First-principles data

* CsCl-type PdAl, +1% uniaxial strain along [111]: MACE-MPA-0 (machine-learned potential) energy relative to the unstrained structure 0.841 meV per atom, σ_uniaxial (tensile > 0) 1.850 GPa
* Co1 Pt4 Si3 [C2/m, No. 12]: PBEsol+DMFT largest lasting magnetic moment of any d shell in the paramagnetic regime 0.286 Bohr magnetons, maximum short-time (τ = 0) d-shell moment 1.379 Bohr magnetons, ratio of the quasiparticle effective mass to the band mass 1.281
* C54H58Ge2 [P-1]: rVV10 (remark: without LO-TO splitting) highest-frequency Γ mode without LO–TO splitting 3142 cm^-1
* La2 Pt3 Rh1 Sn4 [P-4m2, No. 115], at 2 GPa: GGA-PBEsol V/N 21.6 Å^3/atom
* Be1 Hg3 S4 [P-43m, No. 215]: AK13 electron effective mass 0.21 m_0
* Al1 Cd2 Cu1 Te4 [I-42m, No. 121]: MACE-MPA-0+D3(BJ) (machine-learned potential) incompressibility 47 GPa
* La4 O1 P1 Te2 [P2/m, No. 10]: GGA-PBEsol density of states within about 0.2 eV of the Fermi energy 0.444 states/eV per atom, shear modulus (VRH average) 39.97 GPa, polycrystalline Young's modulus (Hill) 101.8 GPa, VRH Poisson's ratio 0.274, speed of sound (longitudinal, polycrystalline) 4.386 km s⁻¹, transverse acoustic velocity v_T in polycrystalline form 2.446 km s⁻¹
* Ga1 In2 La3 [P-3m1, No. 164], +1.6% biaxial strain in the (11-20) plane: HISS+SOC calculated E_gap 0.00 eV
* Be3 Hg1 S4 [P-43m, No. 215]: HSE C44 51.28 GPa, VRH Poisson's ratio 0.287, speed of sound (longitudinal, polycrystalline) 5.741 km s⁻¹, transverse acoustic velocity v_T in polycrystalline form 3.137 km s⁻¹, Debye temperature from elastic wave velocities 405.9 K
* TiAu2 [I4/mmm], +1.5% biaxial strain in the (110) plane, other dimensions held: AM05 (remark: doubtful: the smearing may have much effect on the result) density of states within about 0.2 eV of the Fermi energy 0.706 states/eV per atom, spin polarization near the Fermi level 23.97 %, maximum site-projected spin moment 0.226 Bohr magnetons
* Cd1 Hg1 Mg1 Te3 [P3m1, No. 156]: r²SCAN E_f -0.60 eV per atom
* Cu1 Mg1 Zr1 [P4/nmm, No. 129]: HISS V/N 19.0 Å^3/atom
* COS [R3m], at 8 GPa: r²SCAN+D3(BJ)-ATM calculated E_gap 4.17 eV
* B2 Ba1 Na2 O6 Sr1 [Cm, No. 8], +2% biaxial strain in the (100) plane: HSE06+BSE binding energy E_b of the lowest-energy direct exciton 0.783 eV, n at 589 nm including e–h interaction 1.802
* CoNiCu [P4/nmm]: DFT-LDA calculated E_gap 0.00 eV
* Fe2 Mn2 Ni3 Pt1 [I4mm, No. 107]: GGA-PBEsol density of states within about 0.2 eV of the Fermi energy 1.133 states/eV per atom, spin polarization near the Fermi level 29.67 %, shear modulus (VRH average) 112.8 GPa, polycrystalline Young's modulus (Hill) 286.2 GPa, C11 276.2 GPa, C12 156.9 GPa
* CaCuZn2Se4 [I-42m], -1.2% uniaxial strain along [110]: vdW-DF-C09 (remark: doubtful: the average over energy may be far from the value at the Fermi level itself, and can even change the other way) density of states within about 0.2 eV of the Fermi energy 0.961 states/eV per atom
* Au5 Ta1 [Cmmm, No. 65]: SCAN+rVV10 V/N 17.0 Å^3/atom
* Ge1 Mo3 [Pm-3m, No. 221]: r²SCAN calculated E_gap 0.00 eV [expt.: Ge1 Mo3 (A15, Pm-3n): band gap = 0 eV (a metal, no gap)]
* Fe6 Ga1 Ir1 [R-3m, No. 166]: GGA-PBEsol transverse acoustic velocity v_T in polycrystalline form 2.683 km s⁻¹, Debye temperature from elastic wave velocities 393.2 K
* TiNi5 [Cmmm]: HSE wavenumber of the lowest-lying optical phonon at the Brillouin zone centre (negative if imaginary) 173.9 cm^-1
* LuFeC2 [P4/nmm]: PET-OMat-S (machine-learned potential) wavenumber of the lowest-lying optical phonon at the Brillouin zone centre (negative if imaginary) 98.99 cm^-1
* La2 Li1 Mg1 Ru2 Si4 [C222, No. 21]: vdW-DF2 V/N 19.8 Å^3/atom
* Sc2CrNi9 [P4/mmm], +1% uniaxial strain along [001]: GGA-PBEsol lattice parameter a 3.578 angstrom, cell length c 10.93 angstrom, density ρ 7.955 g/cc, mean nearest-neighbour (NN) spacing 2.483 angstrom, minimum distance from Ni to its nearest neighbors 2.435 angstrom, d_max from Ni to its first coordination shell 2.658 angstrom